DFT results

## Ba7Cu2Bi (Cmc21)
r2SCAN+rVV10 results
formation energy from the elements: -0.2 eV per atom

## PtIr (#129)
DFT-r2SCAN results
formation energy from the elements: 0.0 eV per atom